We ran r²SCAN on O13Si7 [P2_1] (remark: or more) and found that its hole effective mass in the heaviest direction is 50 m₀.

We ran r²SCAN on LiSiON [P3m1] and found that its hole effective mass in the heaviest direction is 45.28 m₀, its splitting between the top two valence bands at the VBM is 0.00 eV, its minimum energy separation to the next conduction band for states near the CBM is 2.48 eV and its smallest separation ΔE_min to the next band for near-edge hole states is 0.00 eV.